Computed values

A neutral Bi atom on Si's site in clean Si(001)-(2×1) surface (in-plane supercell area 2.36 nm²) was studied in rev-vdW-DF2//r2SCAN+rVV10 (remark: r2SCAN+rVV10 missed its lab check), where its segregation energy from layer 9 to the surface layer, negative if favorable equals -2.12 eV, its second-layer (first subsurface layer) segregation energy, referenced to the ninth layer, negative if favourable equals -0.66 eV, its segregation energy to the 3rd atomic layer from the 9th, between the dimer rows (negative = energetically favored) equals -0.47 eV, its third-layer segregation energy under a dimer row, referenced to the ninth layer, negative if favourable equals -0.22 eV, its E(layer 4, between dimer rows) − E(layer 9) equals -0.41 eV and its E_seg, 9th → 4th layer, under a dimer row (negative if favorable) equals -0.23 eV.
Within HSE06-D3(BJ)//r2SCAN+rVV10, a neutral C atom on Si's site in H/Si(001)-(2×1) with ε∥ = −3.0% (in-plane supercell area 2.22 nm²) (remark: r2SCAN+rVV10 missed its lab check) is found to have a segregation energy from layer 9 to the surface layer, negative if favorable of -0.82 eV, a second-layer (first subsurface layer) segregation energy, referenced to the ninth layer, negative if favourable of -0.57 eV, a segregation energy to the 3rd atomic layer from the 9th, between the dimer rows (negative = energetically favored) of 0.31 eV, a third-layer segregation energy under a dimer row, referenced to the ninth layer, negative if favourable of -0.58 eV, an E(layer 4, between dimer rows) − E(layer 9) of 0.24 eV and an E_seg, 9th → 4th layer, under a dimer row (negative if favorable) of -0.44 eV.
Within rev-vdW-DF2//r2SCAN+rVV10, a neutral Sn atom on Si's site in clean Si(001)-2×1, calculated in a cell of four dimers (1.18 nm² cell) (remark: r2SCAN+rVV10 missed its lab check) is found to have a segregation energy from layer 9 to the surface layer, negative if favorable of -1.07 eV, a second-layer (first subsurface layer) segregation energy, referenced to the ninth layer, negative if favourable of -0.34 eV, a segregation energy to the 3rd atomic layer from the 9th, between the dimer rows (negative = energetically favored) of -0.33 eV, a third-layer segregation energy under a dimer row, referenced to the ninth layer, negative if favourable of -0.15 eV, an E(layer 4, between dimer rows) − E(layer 9) of -0.22 eV and an E_seg, 9th → 4th layer, under a dimer row (negative if favorable) of 0.11 eV.
Within HSE06-D3(BJ)//r2SCAN+rVV10, a neutral Ge atom on Si's site in adsorbate-free Si(001)-(2×1) strained biaxially by +1.5% in the surface plane (in-plane supercell area 2.44 nm²) (remark: r2SCAN+rVV10 missed its lab check) is found to have a segregation energy from layer 9 to the surface layer, negative if favorable of -0.31 eV, a second-layer (first subsurface layer) segregation energy, referenced to the ninth layer, negative if favourable of -0.02 eV, a segregation energy to the 3rd atomic layer from the 9th, between the dimer rows (negative = energetically favored) of -0.05 eV, a third-layer segregation energy under a dimer row, referenced to the ninth layer, negative if favourable of 0.06 eV, an E(layer 4, between dimer rows) − E(layer 9) of -0.04 eV and an E_seg, 9th → 4th layer, under a dimer row (negative if favorable) of 0.03 eV.
A neutral B atom on Ge's site in adsorbate-free Ge(001)-(2×1) strained biaxially by −3.0% in the surface plane (in-plane supercell area 1.20 nm²) was studied in rev-vdW-DF2//r2SCAN+rVV10 (remark: r2SCAN+rVV10 missed its lab check), where its segregation energy from layer 9 to the surface layer, negative if favorable equals 0.69 eV, its second-layer (first subsurface layer) segregation energy, referenced to the ninth layer, negative if favourable equals 0.30 eV, its segregation energy to the 3rd atomic layer from the 9th, between the dimer rows (negative = energetically favored) equals 0.24 eV, its third-layer segregation energy under a dimer row, referenced to the ninth layer, negative if favourable equals 0.06 eV, its E(layer 4, between dimer rows) − E(layer 9) equals 0.18 eV and its E_seg, 9th → 4th layer, under a dimer row (negative if favorable) equals -0.14 eV.
Within r2SCAN+rVV10, a neutral Ga atom on Ge's site in Cl-passivated Ge(001)-(2×1) (in-plane supercell area 1.28 nm²) (remark: this method missed its lab check) is found to have a segregation energy from layer 9 to the surface layer, negative if favorable of -0.21 eV, a second-layer (first subsurface layer) segregation energy, referenced to the ninth layer, negative if favourable of 0.11 eV, a segregation energy to the 3rd atomic layer from the 9th, between the dimer rows (negative = energetically favored) of -0.12 eV, a third-layer segregation energy under a dimer row, referenced to the ninth layer, negative if favourable of 0.20 eV, an E(layer 4, between dimer rows) − E(layer 9) of -0.06 eV and an E_seg, 9th → 4th layer, under a dimer row (negative if favorable) of 0.11 eV.
A neutral Pb atom on Si's site in clean Si(001)-2×1 (2.36 nm² cell) was studied in HSE06-D3(BJ)//r2SCAN+rVV10 (remark: r2SCAN+rVV10 missed its lab check), where its segregation energy from layer 9 to the surface layer, negative if favorable equals -1.64 eV, its second-layer (first subsurface layer) segregation energy, referenced to the ninth layer, negative if favourable equals -0.36 eV, its segregation energy to the 3rd atomic layer from the 9th, between the dimer rows (negative = energetically favored) equals -0.39 eV, its third-layer segregation energy under a dimer row, referenced to the ninth layer, negative if favourable equals -0.05 eV, its E(layer 4, between dimer rows) − E(layer 9) equals -0.31 eV and its E_seg, 9th → 4th layer, under a dimer row (negative if favorable) equals 0.17 eV.
A neutral P atom on C's site in H-covered diamond(001)-2×1 (in-plane supercell area 1.01 nm²) was studied in r2SCAN+rVV10 (remark: this method missed its lab check; a carrier lies partly on the slab's underside; includes a rearrangement of the surface; its electronic state is in doubt), where its segregation energy from layer 9 to the surface layer, negative if favorable equals -3.40 eV and its segregation energy from the ninth atomic layer to the top atomic layer, with that site's H gone to the gas as ½ H2 (negative if favourable) equals -5.02 eV.
Within HSE06-D3(BJ)//r2SCAN+rVV10, a neutral Sb atom on Si's site in H-saturated Si(001)-(2×1) with in-plane strain ε_xx = ε_yy = −3.0% (A_cell = 2.22 nm²) (remark: r2SCAN+rVV10 missed its lab check; a state is metallic, and so sensitive to the k-mesh; its electronic state is in doubt) is found to have a segregation energy from the ninth atomic layer to the top atomic layer (negative if favourable) of 0.44 eV, a segregation energy from the ninth atomic layer to the second atomic layer (negative if favourable) of 0.10 eV, a segregation energy from the ninth atomic layer to the third atomic layer (between the dimer rows) (negative if favourable) of 0.07 eV, a segregation energy from the ninth atomic layer to the third atomic layer (under a dimer row) (negative if favourable) of 0.13 eV, a segregation energy from the ninth atomic layer to the fourth atomic layer (between the dimer rows) (negative if favourable) of -0.03 eV and a segregation energy from the ninth atomic layer to the fourth atomic layer (under a dimer row) (negative if favourable) of 0.15 eV.
A neutral As atom on Si's site in H-covered Si(001)-2×1, strained by +1.5% in its plane (2.44 nm² cell) was studied in rev-vdW-DF2//r2SCAN+rVV10 (remark: r2SCAN+rVV10 missed its lab check), where its segregation energy from layer 9 to the surface layer, negative if favorable equals 0.28 eV, its second-layer (first subsurface layer) segregation energy, referenced to the ninth layer, negative if favourable equals -0.05 eV, its segregation energy to the 3rd atomic layer from the 9th, between the dimer rows (negative = energetically favored) equals 0.08 eV, its third-layer segregation energy under a dimer row, referenced to the ninth layer, negative if favourable equals -0.09 eV, its E(layer 4, between dimer rows) − E(layer 9) equals 0.08 eV and its E_seg, 9th → 4th layer, under a dimer row (negative if favorable) equals 0.00 eV.
A neutral P atom on Ge's site in clean Ge(001)-2×1 (1.28 nm² cell) was studied in HSE06-D3(BJ)//r2SCAN+rVV10 (remark: r2SCAN+rVV10 missed its lab check), where its segregation energy from layer 9 to the surface layer, negative if favorable equals -0.81 eV, its second-layer (first subsurface layer) segregation energy, referenced to the ninth layer, negative if favourable equals -0.61 eV, its segregation energy to the 3rd atomic layer from the 9th, between the dimer rows (negative = energetically favored) equals -0.18 eV, its third-layer segregation energy under a dimer row, referenced to the ninth layer, negative if favourable equals -0.69 eV, its E(layer 4, between dimer rows) − E(layer 9) equals -0.18 eV and its E_seg, 9th → 4th layer, under a dimer row (negative if favorable) equals -0.58 eV.
A neutral P atom on Si's site in H/Si(001)-(2×1) with ε∥ = −3.0% (in-plane supercell area 2.22 nm²) was studied in rev-vdW-DF2//r2SCAN+rVV10 (remark: r2SCAN+rVV10 missed its lab check), where its segregation energy from layer 9 to the surface layer, negative if favorable equals 0.30 eV, its second-layer (first subsurface layer) segregation energy, referenced to the ninth layer, negative if favourable equals -0.01 eV, its segregation energy to the 3rd atomic layer from the 9th, between the dimer rows (negative = energetically favored) equals 0.25 eV, its third-layer segregation energy under a dimer row, referenced to the ninth layer, negative if favourable equals -0.10 eV, its E(layer 4, between dimer rows) − E(layer 9) equals 0.15 eV and its E_seg, 9th → 4th layer, under a dimer row (negative if favorable) equals -0.07 eV.
Within rev-vdW-DF2//r2SCAN+rVV10, a neutral Ga atom on Si's site in clean Si(001)-2×1, calculated in a cell of four dimers (1.18 nm² cell) (remark: r2SCAN+rVV10 missed its lab check; may include the trapping of the dopant's carrier) is found to have a segregation energy from layer 9 to the surface layer, negative if favorable of -0.92 eV, a second-layer (first subsurface layer) segregation energy, referenced to the ninth layer, negative if favourable of -0.35 eV, a segregation energy to the 3rd atomic layer from the 9th, between the dimer rows (negative = energetically favored) of -0.21 eV, a third-layer segregation energy under a dimer row, referenced to the ninth layer, negative if favourable of -0.38 eV, an E(layer 4, between dimer rows) − E(layer 9) of -0.03 eV and an E_seg, 9th → 4th layer, under a dimer row (negative if favorable) of -0.09 eV.
Within HSE06-D3(BJ)//r2SCAN+rVV10, a neutral Al atom on Si's site in H/Si(001)-(2×1) with ε∥ = +3.0% (in-plane supercell area 2.51 nm²) (remark: r2SCAN+rVV10 missed its lab check; its electronic state is in doubt) is found to have a segregation energy from layer 9 to the surface layer, negative if favorable of 0.21 eV, a second-layer (first subsurface layer) segregation energy, referenced to the ninth layer, negative if favourable of 0.05 eV, a segregation energy to the 3rd atomic layer from the 9th, between the dimer rows (negative = energetically favored) of -0.22 eV, a third-layer segregation energy under a dimer row, referenced to the ninth layer, negative if favourable of 0.23 eV, an E(layer 4, between dimer rows) − E(layer 9) of -0.10 eV and an E_seg, 9th → 4th layer, under a dimer row (negative if favorable) of 0.16 eV.
Within rev-vdW-DF2//r2SCAN+rVV10, a neutral S atom on Si's site in H-passivated Si(001)-(2×1) (in-plane supercell area 2.36 nm²) (remark: r2SCAN+rVV10 missed its lab check; includes a rearrangement of the surface) is found to have a segregation energy from layer 9 to the surface layer, negative if favorable of -0.47 eV and a third-layer segregation energy under a dimer row, referenced to the ninth layer, negative if favourable of -0.34 eV.
A neutral N atom on Si's site in H/Si(001)-(2×1) surface (A_cell = 2.36 nm²) was studied in HSE06-D3(BJ)//r2SCAN+rVV10 (remark: r2SCAN+rVV10 missed its lab check; includes a rearrangement of the surface; its electronic state is in doubt), where its segregation energy from the ninth atomic layer to the top atomic layer (negative if favourable) equals -0.81 eV.
Within rev-vdW-DF2//r2SCAN+rVV10, a neutral Al atom on Ga's site in adsorbate-free GaAs(001) with the c(4×4)α structure (in-plane supercell area 1.28 nm²) (remark: r2SCAN+rVV10 missed its lab check) is found to have a segregation energy from layer 9 to the surface layer, negative if favorable of 0.22 eV, a segregation energy from the ninth atomic layer to the third atomic layer (negative if favourable) of 0.03 eV, a segregation energy from the ninth atomic layer to the fifth atomic layer (negative if favourable) of 0.00 eV and a segregation energy from the ninth atomic layer to the seventh atomic layer (negative if favourable) of 0.00 eV.
Within r2SCAN+rVV10, a neutral In atom on Ge's site in Cl-passivated Ge(001)-(2×1) (in-plane supercell area 1.28 nm²) (remark: this method missed its lab check) is found to have a segregation energy from layer 9 to the surface layer, negative if favorable of -0.57 eV, a second-layer (first subsurface layer) segregation energy, referenced to the ninth layer, negative if favourable of -0.07 eV, a segregation energy to the 3rd atomic layer from the 9th, between the dimer rows (negative = energetically favored) of -0.32 eV, a third-layer segregation energy under a dimer row, referenced to the ninth layer, negative if favourable of 0.19 eV, an E(layer 4, between dimer rows) − E(layer 9) of -0.18 eV and an E_seg, 9th → 4th layer, under a dimer row (negative if favorable) of 0.18 eV.
Within HSE06-D3(BJ)//r2SCAN+rVV10, a neutral C atom on Ge's site in Cl-passivated Ge(001)-(2×1) (in-plane supercell area 1.28 nm²) (remark: r2SCAN+rVV10 missed its lab check) is found to have a segregation energy from layer 9 to the surface layer, negative if favorable of 0.11 eV, a second-layer (first subsurface layer) segregation energy, referenced to the ninth layer, negative if favourable of -0.47 eV, a segregation energy to the 3rd atomic layer from the 9th, between the dimer rows (negative = energetically favored) of 0.40 eV, a third-layer segregation energy under a dimer row, referenced to the ninth layer, negative if favourable of -0.46 eV, an E(layer 4, between dimer rows) − E(layer 9) of 0.30 eV and an E_seg, 9th → 4th layer, under a dimer row (negative if favorable) of -0.38 eV.